{"compound": "Al₃As₂Sb", "space_group": "#156", "system": "neutral Al self-interstitial, 48-atom cell, chemical potentials of the pure elements", "method": "PBE+D3(BJ)", "remark": "doubtful: it includes the strain energy of another functional's geometry", "defect formation enthalpy ΔH_f [eV]": 2.1}
{"compound": "Cr", "space_group": "Im-3m", "system": "neutral H interstitial, 32-atom cell", "method": "optB86b-vdW", "mean density of states in a window of roughly ±0.4 eV centred on E_F [states/eV per atom]": 0.818}
{"compound": "Co-Fe compound CoFe", "system": "(110) slab, thickness ~10 Å, Al replacing the outermost Fe atoms", "method": "DFT-PBE", "magnetic moment per atom [μB/atom]": 1.4}
{"compound": "yttrium scandium indium nitride (Y₂ScInN₄)", "space_group": "#160", "system": "(112̄0) face, 6.7 Å thick layer", "method": "DFT-PBEsol", "surface energy γ [J m⁻²]": 2.0}
{"compound": "Cd₃Be₃S₅Se", "space_group": "#156", "system": "neutral S vacancy (site 3 of 5), periodic cell with 36 atoms", "method": "mBJ", "theoretical energy gap between occupied and unoccupied states [eV]": 1.156}
{"compound": "ordered Ta₀.₅Nb₀.₅C", "space_group": "#164", "method": "r²SCAN+SOC", "mean density of states in a window of roughly ±0.2 eV centred on E_F [states/eV per atom]": 0.388, "⟨v_F⟩ [10⁵ m/s]": 4.756}
{"compound": "Cs3TlSn2Cl12", "space_group": "P-4m2", "method": "PET-OMat-S (machine-learned potential)", "highest Γ-point phonon frequency of the simulation cell [cm^-1]": 288.1, "energy of mixing ΔE_mix (reference states: Tl₂SnCl₆ and Cs₂SnCl₆, both in space group Fm3̄m) [meV/atom]": 2.606}
{"compound": "sodium tin oxide (Na₄SnO₃)", "space_group": "#9", "method": "SevenNet-0 (machine-learned potential)", "heat of formation [eV/atom]": -1.4}
{"compound": "ordered Al₀.₅In₀.₅N", "space_group": "#115", "method": "DFT-PBE", "Hill-averaged shear modulus G_H [GPa]": 78.62, "aggregate Young's modulus Y (VRH) [GPa]": 201.8, "highest Γ-point phonon frequency of the simulation cell [cm^-1]": 632.9, "energy of mixing ΔE_mix (reference states: InN and AlN, both in space group F4̄3m) [meV/atom]": 63.12, "Hill-averaged Poisson ratio": 0.283, "polycrystalline P-wave velocity [km s⁻¹]": 6.953}
{"compound": "wurtzite ZnS", "space_group": "P63mc", "method": "DFT-PBEsol", "theoretical band gap [eV]": 1.9, "experiment": "band gap = 3.91 eV (2H, 2 K, gap at Gamma)"}
{"compound": "HfSiTe", "space_group": "P4/nmm", "system": "(100) surface, 7.3 Å film", "method": "DFT-PBE", "surface energy γ [J m⁻²]": 1.4}
{"compound": "ferroelectric NaNO₂(100) surface", "system": "8.9 Å thick layer", "method": "PBE+D2", "conduction band minimum below the vacuum level [eV]": 3.1}